## Hf4Zr2TiCrN4 (space group Imm2)
PET-OMat-S (machine-learned potential) results
remark: doubtful: the cell and its end members may not have kept one structure
mixing enthalpy with respect to Amm2 Hf2ZrTiN2 and Amm2 Hf2ZrCrN2: 7.986 meV/atom